DFT results

Cs3NbAl2C3 (P-62m)
functional: DFT-PBE
bulk modulus: 51 GPa

Nb$_3$WCo$_{12}$ (P4/mmm)
functional: PET-OMat-S (machine-learned potential)
bulk modulus: 212 GPa

GaIn$_5$P$_3$As$_3$ (P3m1)
functional: PET-OMat-S (machine-learned potential)
bulk modulus: 53 GPa

Ni$_2$AuSn (Fm-3m)
functional: PET-OMat-S (machine-learned potential)
bulk modulus: 146 GPa

ZrSF$_2$ (P4/mmm)
functional: DFT-PBEsol
bulk modulus: 95 GPa

indium arsenide
functional: revPBE
bulk modulus: 46 GPa
measured: bulk modulus = 58 GPa (300 K)

ordered Mg$_{0.25}$Cd$_{0.75}$O (P3m1)
functional: DFT-r2SCAN
bulk modulus: 109 GPa

Cs$_2$HgS (Fm-3m)
functional: DFT-PBEsol
bulk modulus: 18 GPa

HfZrSi$_2$S$_8$ (I-4m2)
functional: DFT-PBEsol
bulk modulus: 92 GPa

TaZrCN (P3m1)
functional: DFT-PBEsol
bulk modulus: 268 GPa

CdHgZnS$_3$ (P3m1)
functional: DFT-PBE
bulk modulus: 56 GPa

In4PAs3 (Amm2)
functional: DFT-PBEsol
bulk modulus: 58 GPa